Calculated properties

orthorhombic CoNiGeSi (space group Pmn2_1) by GGA-PBEsol → density of states within about 0.2 eV of the Fermi level 0.371 states/eV per atom
orthorhombic copper disulfide (space group Pnnm) by GGA-PBEsol → density of states within about 0.2 eV of the Fermi level 0.443 states/eV per atom
trigonal Cu2HfP2(10-11) surface (space group P-3m1), 8.6 Å thick layer by GGA-PBEsol → density of states within about 0.2 eV of the Fermi level 0.438 states/eV per atom
orthorhombic CoNiAl2(1 0 0) surface (space group Pmma), 8.1 Å thick layer by BLYP → density of states within about 0.2 eV of the Fermi level 0.454 states/eV per atom